Simulation summary

Within GGA-PBEsol, baddeleyite-type NbNO ((001) plane strained biaxially by +3%, remaining dimensions unchanged) (remark: doubtful) is found to have an effective mass of electrons of 0.76 m_e.